| Compound | Space group | System | Method | Remark | Result |
|---|---|---|---|---|---|
| rhombohedral In₃BAs₄ | R3m, no. 160 | - | PBE+D3 | - | DOS within ~0.2 eV of EF 0.060 states/eV per atom |
| monoclinic Fe₂GaAs | P2₁, no. 4 | - | LDA | - | DOS within ~0.2 eV of EF 1.115 states/eV per atom |
| tetragonal ordered Ta₀.₅Nb₀.₅Ru₃ | P4/mmm, no. 123 | +1.5% [100] uniaxial strain | GGA-PBE | - | DOS within ~0.2 eV of EF 1.171 states/eV per atom |
| tetragonal ordered W₀.₅Mo₀.₅O₃ | P4/mmm, no. 123 | at a pressure of 2.5 GPa | GGA-PBE | - | DOS within ~0.2 eV of EF 0.066 states/eV per atom |
| MoRu2Ir2Al4 | P3m1 | +1.5% uniaxial strain along [0001] | SCAN | - | DOS within ~0.2 eV of EF 0.671 states/eV per atom; elastic strain energy 1.489 meV atom⁻¹; uniaxial stress (tension positive) 1.966 GPa |
| Ga2NP | P3m1 | - | vdW-DF | - | DOS within ~0.2 eV of EF 0.085 states/eV per atom |
| γ-titanium aluminide | - | - | GGA-PBEsol | - | DOS within ~0.2 eV of EF 0.884 states/eV per atom; average band velocity magnitude at EF 3.751 10⁵ m/s |
| rock-salt mercury sulfide | Fm-3m, no. 225 | - | GGA-PBE | - | DOS within ~0.2 eV of EF 0.444 states/eV per atom; average band velocity magnitude at EF 5.072 10⁵ m/s |
| tetragonal Au₃La | P4/mmm, no. 123 | - | r²SCAN | - | DOS within ~0.2 eV of EF 0.396 states/eV per atom; average band velocity magnitude at EF 7.051 10⁵ m/s; GH 12.27 GPa; VRH-averaged elastic modulus E 35.12 GPa; C11 109.1 GPa; C12 72.95 GPa |
| MnFeCo6 | P4/mmm | -0.8% uniaxial strain along [110] | LDA | - | DOS within ~0.2 eV of EF 1.547 states/eV per atom; DOS spin polarization near EF 26.21 %; largest local spin magnetic moment μ_spin 1.949 μ_B; elastic strain energy 0.920 meV atom⁻¹; uniaxial stress (tension positive) -3.836 GPa |
| orthorhombic RhCuAl₄ | Cmmm, no. 65 | at a pressure of 10 GPa | SCAN | - | DOS within ~0.2 eV of EF 0.372 states/eV per atom |
| TiSi2-type titanium digermanide | - | shear strain of +5.4% between the [010] and [001] directions | GGA-PBEsol | - | DOS within ~0.2 eV of EF 0.359 states/eV per atom; elastic strain energy 9.067 meV atom⁻¹; τ_shear 3.473 GPa |
| NaHgP | P4/nmm | - | r²SCAN | doubtful | DOS within ~0.2 eV of EF 0.044 states/eV per atom |
| TiMoSi4 | F222 | - | GGA-PBEsol | - | DOS within ~0.2 eV of EF 0.361 states/eV per atom |
| monoclinic Fe₃PtNi₂ | C2/m, no. 12 | +3% equibiaxial strain in (001) | GGA-PBE | - | DOS within ~0.2 eV of EF 0.652 states/eV per atom; DOS spin polarization near EF -49.75 %; largest local spin magnetic moment μ_spin 2.786 μ_B; elastic strain energy 17.04 meV atom⁻¹; mean biaxial stress (tension positive) 7.001 GPa |
| orthorhombic HfNbTi₂Si₄ | Pmmm, no. 47 | +1.5% equibiaxial strain in (100) | GGA-PBE | - | DOS within ~0.2 eV of EF 0.562 states/eV per atom |
| cubic AgTe₃ | Im-3m, no. 229 | +1.5% [111] uniaxial strain | revPBE+D3(BJ) | doubtful | DOS within ~0.2 eV of EF 0.414 states/eV per atom; average band velocity magnitude at EF 8.084 10⁵ m/s |
| tetragonal Hf₂WC₃ | I4/mmm, no. 139 | - | AM05 | - | DOS within ~0.2 eV of EF 0.360 states/eV per atom |
| orthorhombic ordered Ba₀.₅Ca₀.₅AuSi | Pmm2, no. 25 | -3% [001] uniaxial strain | GGA-PBE | - | DOS within ~0.2 eV of EF 0.546 states/eV per atom |
| tetragonal TiNbRu₂ | P4/mmm, no. 123 | - | revTPSS | - | DOS within ~0.2 eV of EF 0.771 states/eV per atom; average band velocity magnitude at EF 3.370 10⁵ m/s |
| trigonal ordered InP₀.₅Sb₀.₅ | P3m1, no. 156 | - | r²SCAN | - | DOS within ~0.2 eV of EF 0.035 states/eV per atom |
| tetragonal CoNi₆Cu | P4/mmm, no. 123 | +0.8% [001] uniaxial strain | GGA-PBEsol | - | DOS within ~0.2 eV of EF 1.171 states/eV per atom; DOS spin polarization near EF -71.86 %; largest local spin magnetic moment μ_spin 1.831 μ_B; elastic strain energy 0.290 meV atom⁻¹ |
| CuScF2Br2 | P4mm | - | BLYP | - | DOS within ~0.2 eV of EF 0.123 states/eV per atom |
| SnGe | R-3m | -3% biaxial strain in the (11-20) plane | GGA-PBEsol | - | DOS within ~0.2 eV of EF 0.191 states/eV per atom; average band velocity magnitude at EF 4.755 10⁵ m/s; elastic strain energy 14.90 meV atom⁻¹; mean biaxial stress (tension positive) -2.656 GPa |